Calculated properties

We ran HSE06's gap, shifted by Allen-Heine-Cardona theory (r2SCAN) and a learned potential's expansion (of a structure that only it relaxed) on BaZnBO3F (P-6) and found that its band gap at 300 K, with r2SCAN's phonons is 4.66 eV.